Q: What does r2SCAN give for Mg4NiZn3 (P4/mmm, no. 123)?
A: The interband contribution to ε2 at 0.5 eV is 115, the interband contribution to ε2 at 0.75 eV is 109, the interband contribution to ε2 at 1 eV is 48, the interband contribution to ε2 at 1.25 eV is 43, the interband contribution to ε2 at 1.5 eV is 31 and the interband contribution to ε2 at 2 eV is 17.

Q: What does r2SCAN give for Ca4Pd2Rh (R-3m, no. 166)?
A: The interband contribution to ε2 at 3 eV is 4.1 and the interband contribution to ε2 at 5 eV is 4.3.

Q: What does r2SCAN give for HfZn8 (I4/mmm, no. 139)?
A: The interband contribution to ε2 at 3 eV is 19 and the interband contribution to ε2 at 5 eV is 6.1.

Task: estimate the r2SCAN result for CaLa2Ni2 (P4/mbm, no. 127).
Answer: interband contribution to ε2 at 3 eV 12 and interband contribution to ε2 at 5 eV 3.7

Q: What does r2SCAN give for Cu5Ga2Zn (P4/mmm, no. 123)?
A: The interband contribution to ε2 at 3 eV is 14 and the interband contribution to ε2 at 5 eV is 6.9.

Task: estimate the r2SCAN result for CdHo4Rh (F-43m, no. 216).
Answer: interband contribution to ε2 at 3 eV 13 and interband contribution to ε2 at 5 eV 5.6

Q: What does r2SCAN give for N4YZr4 (I4/m, no. 87)?
A: The interband contribution to ε2 at 3 eV is 6.4 and the interband contribution to ε2 at 5 eV is 4.5.

Task: estimate the r2SCAN result for C2Dy2Re (Pnma, no. 62).
Answer: interband contribution to ε2 at 3 eV 11 and interband contribution to ε2 at 5 eV 6.8